Hg2AgTlCl8 (P-1, triclinic); r2SCAN+rVV10; electrons per atom (filled shells, Tl 6s) 1.1; band centre from the valence band top (filled shells, Tl 6s) -7.02 eV; electrons per atom (filled shells, Tl 6p) 1.3; electrons per atom (filled shells, Ag 4d) 9.9; band centre from the valence band top (filled shells, Ag 4d) -1.79 eV; electrons per atom (filled shells, Hg 5d) 9.9
PaICl6 (P-1, triclinic); r2SCAN+rVV10; electron density of states mass 11 m_e; effective density of conduction states at 300 K 8.5e+20 per cm³; distance to the next conduction band 0.07 eV; hole mass 4.8 m_e; hole density of states mass 5.4 m_e; effective density of valence states at 300 K 3.1e+20 per cm³
Sn2GaCa (P4/mmm, tetragonal); r2SCAN; calculated band gap 0.00 eV
UAgLi2Cl8 (P-1, triclinic); r2SCAN+U shifted to the HSE06 gap; calculated onset above band gap 0.07 eV; onset of direct absorption at 10 per μm 2.28 eV; direct absorption at 589 nm 0.00 per μm; efficiency of an ideal solar cell 0.5 μm thick by direct absorption 14.7 %
Ba5Sr3 (Cmmm); r2SCAN; mean Bader basin volume (Ba) 58.6 Å³; mean Bader basin volume (Sr) 65.5 Å³
ordered Hf1.5Zr0.5CSb (P3m1, trigonal); r2SCAN; bulk modulus 150 GPa
Pt2Rh4Hf2B (I4/mmm, tetragonal); r2SCAN; formation energy -0.98 eV per atom
WHfO4 (Cmmm, orthorhombic); r2SCAN+U; electron mass (along a) 0.66 m_e; electron mass (along c) 1.1 m_e; electron mass (along b) 3.1 m_e
BiIn2Ca8 (C2/m, monoclinic); r2SCAN; states at the Fermi level 0.55 per eV per atom
Hf3N2 (P-3m1, trigonal); r2SCAN; field gradient Vzz (N) -0.16 ×10²¹ V/m²; field gradient's asymmetry (N) 0.00; quadrupole coupling size (N) 0.080 MHz; highest NQR line (N) 0.060 MHz
Ti5Cr5La9CaO30 (P1, triclinic); r2SCAN+U shifted to the HSE06 gap; refractive index at 589 nm (at 21° from c) 1.88; refractive index at 589 nm (at 31° from a) 2.06; refractive index at 589 nm (at 26° from b) 2.70
AuPd2V (Cmcm, orthorhombic); r2SCAN; quadrupole coupling size (Pd) 62.1 MHz; highest NQR line (Pd) 17.8 MHz